Calculated properties

[PET-OMat-S (machine-learned potential)] Ga4P3N [P-43m]: average volume per atom = 18.3 Å³/atom